First-principles data

| Formula | System | Functional | Remark | Result |
|---|---|---|---|---|
| amorphous multicomponent oxide with In, Ga and Zn cations in a mole ratio of 10:1:1 | O atom (neighbours In at 2.07 Å (which has 5 O), In at 2.19 Å (5 O), In at 2.19 Å (6 O)), defect-free, quenched sample 5, 1 eV broadening, energy scale calibrated to ZnO's measured peak | r²SCAN with half a core hole | such values missed their lab check; a learned potential made the glass | leading-edge position of the O K-edge XAS at σ_abs = 0.25 Mb 530.99 eV; O K-edge XAS centroid (528–548 eV) 538.06 eV; O K-edge NEXAFS peak position (1st of 4) 532.9 eV; energy of the 2nd of 4 maxima in the oxygen K-edge X-ray absorption spectrum 535.6 eV; O K-edge XAS peak energy E_peak (3rd of 4) 538.7 eV; E_peak (O K-edge XAS, peak 4 of 4) 546.0 eV |
| amorphous phase of InGaZnO4 (3 K/ps quench) | O atom (neighbours Ga at 1.85 Å (which has 5 O), Zn at 1.92 Å (4 O), In at 2.22 Å (6 O)), defect-free, quenched sample 5, 1 eV broadening, energy scale calibrated to ZnO's measured peak | LAK with a full core hole on r²SCAN geometries | such values missed their lab check; a learned potential made the glass | leading-edge position of the O K-edge XAS at σ_abs = 0.25 Mb 531.96 eV; O K-edge XAS centroid (528–548 eV) 538.27 eV; O K-edge NEXAFS peak position (1st of 3) 534.1 eV; energy of the 2nd of 3 maxima in the oxygen K-edge X-ray absorption spectrum 536.6 eV; O K-edge XAS peak energy E_peak (3rd of 3) 544.5 eV |
| amorphous indium zinc oxide with an atomic In:Zn ratio of 1:3 | O atom (of those within 4 Å) whose 1s level changes most at an O vacancy (charge +2) | LAK with a full core hole on r²SCAN geometries | such values missed their lab check; a learned potential made the glass; some sites include a lasting rearrangement of the glass | photon energy at which the O K-edge absorption cross-section rises to 0.25 Mb (mean of the 8 sites where the absorber is bonded to 4 Zn, 1 eV broadening, calibrated on the experimental ZnO peak) 531.42 eV; O K-edge NEXAFS centroid position (528 to 548 eV, broadened by 1 eV, energy axis calibrated on the experimental ZnO peak, mean of 34 absorbing sites) 538.40 eV; spectral centre of mass of the O K-edge absorption (528 to 548 eV, 1 eV smearing, calibrated using the measured peak of ZnO, minimum among 34 sites) 537.50 eV; O K-edge XANES centroid energy (max. of 34 sites, range 528–548 eV, broadening 1 eV, calibrated to the expt. ZnO peak) 539.08 eV; 1σ width of the distribution of O K-edge spectral centroids over 34 absorbing sites 0.30 eV; spectral centroid Ec of the O K-edge absorption over 528–548 eV at 1 eV broadening, calibrated using the measured ZnO peak and averaged over the 8 sites with 2 In + 2 Zn coordination 538.21 eV |
| amorphous In-Ga-Zn oxide (In:Ga:Zn = 1:4:1) | O atom (neighbours Ga at 1.84 Å (which has 4 O), Ga at 1.89 Å (4 O), Zn at 1.96 Å (4 O)), defect-free, quenched sample 7, 1 eV broadening, energy scale calibrated to ZnO's measured peak | r²SCAN with half a core hole | such values missed their lab check; a learned potential made the glass | leading-edge position of the O K-edge XAS at σ_abs = 0.25 Mb 532.51 eV; O K-edge XAS centroid (528–548 eV) 539.05 eV; O K-edge NEXAFS peak position (1st of 3) 536.2 eV; energy of the 2nd of 3 maxima in the oxygen K-edge X-ray absorption spectrum 537.9 eV; O K-edge XAS peak energy E_peak (3rd of 3) 539.5 eV |
| amorphous In-Zn oxide (In:Zn = 1:5) | O atom (neighbours Zn at 1.92 Å (which has 5 O), Zn at 1.93 Å (4 O), Zn at 1.95 Å (4 O), Zn at 2.06 Å (5 O)), defect-free, quenched sample 1, 1 eV broadening, energy scale calibrated to ZnO's measured peak | r²SCAN with a full core hole | such values missed their lab check; a learned potential made the glass | leading-edge position of the O K-edge XAS at σ_abs = 0.25 Mb 532.51 eV; O K-edge XAS centroid (528–548 eV) 538.80 eV; O K-edge NEXAFS peak position (1st of 3) 536.0 eV; energy of the 2nd of 3 maxima in the oxygen K-edge X-ray absorption spectrum 538.8 eV; O K-edge XAS peak energy E_peak (3rd of 3) 543.2 eV |
| amorphous Ga-Zn oxide (Ga:Zn = 1:1) | O atom (neighbours Ga at 1.85 Å (which has 4 O), Ga at 1.86 Å (5 O), Zn at 2.00 Å (4 O); 1.65 Å from the defect) at an O vacancy (charge +2; the missing O was bonded to 2 Ga and 1 Zn; nearest metals Zn at 1.8 Å, Ga at 2.0 Å, Ga at 2.4 Å, Ga at 3.0 Å and Zn at 3.2 Å), 1 eV broadening, energy scale calibrated to ZnO's measured peak | r²SCAN with a full core hole | such values missed their lab check; a learned potential made the glass | leading-edge position of the O K-edge XAS at σ_abs = 0.25 Mb 532.46 eV; O K-edge XAS centroid (528–548 eV) 538.83 eV; O K-edge NEXAFS peak position (1st of 2) 533.9 eV; energy of the 2nd of 2 maxima in the oxygen K-edge X-ray absorption spectrum 539.6 eV |
| amorphous multicomponent oxide with In, Ga and Zn cations in a mole ratio of 5:1:6 | O atom (neighbours In at 2.06 Å (which has 6 O), In at 2.08 Å (5 O), In at 2.14 Å (6 O); 3.62 Å from the defect) at an O vacancy (charge 0; the missing O was bonded to 4 Zn; nearest metals Zn at 1.5 Å, Zn at 1.6 Å, Zn at 1.7 Å, Zn at 2.9 Å and Zn at 3.2 Å), 1 eV broadening, energy scale calibrated to ZnO's measured peak | r²SCAN with a full core hole | such values missed their lab check; a learned potential made the glass | leading-edge position of the O K-edge XAS at σ_abs = 0.25 Mb 531.39 eV; O K-edge XAS centroid (528–548 eV) 538.36 eV; O K-edge NEXAFS peak position (1st of 2) 533.1 eV; energy of the 2nd of 2 maxima in the oxygen K-edge X-ray absorption spectrum 537.6 eV |
| amorphous Ga-Zn oxide (Ga:Zn = 2:1) | O atom (of a hydroxyl; neighbours Ga at 1.90 Å (which has 4 O), Ga at 1.93 Å (4 O); H at 1.000 Å; 1.0 Å from the defect) at interstitial H (charge +1; as a hydroxyl; nearest metals Ga at 2.4 Å, Zn at 2.5 Å, Ga at 2.5 Å, Ga at 2.6 Å and Zn at 3.3 Å), 1 eV broadening, energy scale calibrated to ZnO's measured peak | r²SCAN with a full core hole | such values missed their lab check; a learned potential made the glass | leading-edge position of the O K-edge XAS at σ_abs = 0.25 Mb 534.21 eV; O K-edge XAS centroid (528–548 eV) 539.77 eV; O K-edge NEXAFS peak position (1st of 2) 535.8 eV; energy of the 2nd of 2 maxima in the oxygen K-edge X-ray absorption spectrum 539.0 eV |
| amorphous In-Ga oxide (In:Ga = 3:1) | O atom (neighbours Ga at 1.84 Å (which has 4 O), In at 2.16 Å (6 O), In at 2.18 Å (6 O), In at 2.52 Å (6 O)), defect-free, quenched sample 5, 1 eV broadening, energy scale calibrated to ZnO's measured peak | r²SCAN with half a core hole | such values missed their lab check; a learned potential made the glass | leading-edge position of the O K-edge XAS at σ_abs = 0.25 Mb 532.13 eV; O K-edge XAS centroid (528–548 eV) 538.57 eV; O K-edge NEXAFS peak position (1st of 3) 534.3 eV; energy of the 2nd of 3 maxima in the oxygen K-edge X-ray absorption spectrum 539.1 eV; O K-edge XAS peak energy E_peak (3rd of 3) 541.4 eV |